{"formula": "H₂SO₄ attack on an In(OH)₂(H₂O)-AsH₂ cluster representing InAs with In–As bond rupture in aqueous medium", "case": "3 further explicit waters, etchant at 1 mol/L, its parts already together, a path on which the metal first binds the new group", "xc": "ωB97M-V/SMD//B3LYP-D4", "remark": "this method missed its lab check; the change with temperature is unreliable; the metal has fewer neighbors than in many solids, so may react far more easily than its film; the metal may hold too few waters; ωB97M-V's barriers on metals are below measured ones", "ΔG‡ at 80 °C (maximum rise in G from the reactants or any prior minimum) [kJ mol⁻¹]": 95.2, "log10(k_Eyring/s⁻¹) per bond at 80 °C with 1 mol/L pre-associated etchant": -1.2, "ΔG‡ at 160 °C (maximum rise in G from the reactants or any prior minimum) [kJ mol⁻¹]": 96.2, "log10(k_Eyring/s⁻¹) per bond at 160 °C with 1 mol/L pre-associated etchant": 1.4}